Calculations on neutral P_As in a sheet of AsP5 (30-atom simulation cell, As-rich chemical potentials) with PET-OMat-S (machine-learned potential) yield a ΔEf of -0.2 eV.
With r2SCAN meta-GGA, we obtain for a neutral Al vacancy in AlPO4 [Cmcm] (48-atom cell, from the pure elements) a ΔEf of 12.8 eV.